When gold diffusion via vacancies in TiRu (Pm-3m) (on Ti's site, paired with a vacancy of Ti) is calculated with PBEsol on r2SCAN geometries (remark: not checked against measurements; may not be converged with the cell's size), the solute–vacancy binding energy (positive = attractive) is -0.41 eV.

We ran r2SCAN+rVV10 on rev-vdW-DF2 geometries on an ordered monolayer of the aminosilane C12H29NSi (O-H* + R-SiMe2(NMe2) → O-SiMe2R* + HNMe2, R = octyl) on α-quartz SiO2(10-10) with 7.6 vicinal silanols per nm² (2.55 molecules per nm², 2 per cell) (remark: not checked against measurements) and found that its per-molecule reaction energy ΔEr (from the uncoated surface and gaseous reactant, ΔEr < 0 favorable) is -1.20 eV.